First-principles data

Calculations on Cr4RuPt (space group No. 216) with r²SCAN yield a DOS at the Fermi level (SOC included) of 0.53 per eV per atom and a spin-orbit-corrected cohesive energy E_coh of 4.08 eV per atom.
Calculations on Zr5NiSb9 (space group No. 85) with r²SCAN yield a bulk modulus B0 of 97 GPa.
With r²SCAN, we obtain for Sr2PdAg3Sn4 (space group No. 115) a DOS at the Fermi level (SOC included) of 0.45 per eV per atom.
Calculations on YCrUO6 (space group No. 163) with r²SCAN+U yield a mean net atomic charge of Y from Bader analysis of 2.33 e, a mean net atomic charge of Cr from Bader analysis of 1.87 e, a mean net atomic charge of U from Bader analysis of 2.99 e and a mean net atomic charge of O from Bader analysis of -1.20 e.
Calculations on C8H6O5Pb (space group No. 14) with r²SCAN+rVV10 yield a ΔE_hull of 134 meV/atom, an atomisation energy per atom of 5.26 eV per atom, a ρ of 3.18 g/cm³ and an E_form (SOC) of -0.590 eV per atom.
Calculations on MgCo4Ga11 (space group P2/m) with r²SCAN yield an unscreened Drude plasma frequency ħω_p of 2.30 eV, a lowest unscreened intraband plasma energy over electric-field directions of 1.46 eV, a lowest-energy plasmon of 14.60 eV, a solar absorptance at zero transmittance of 50 %, a T_lum (film thickness 10 nm) of 20 % and a spectral extent of optical hyperbolicity of 0.00 eV.
Calculations on CaLaAgTe3 (space group P21/m) with r²SCAN+rVV10 yield an enthalpy of formation of -1.44 eV per atom.
With r²SCAN+rVV10, we obtain for Ag3CuCl4 (space group No. 121) a hole effective mass mh* in the (001) plane of 5.4 m_0 and a mh* (∥ c) of 13 m_0.